Compound; Space group; Theory; Result
Ba4Bi3F17; P1; r²SCAN+SOC; "valence spin splitting 0.00 meV; conduction spin splitting 6 meV; conduction spin splitting coefficient α 0.06 eV Å"
PdAgAu; C2; DFT (r2SCAN); "reflectance (450 nm) 53 %; reflectance (550 nm) 58 %; reflectance (633 nm) 60 %; reflectance (650 nm) 61 %"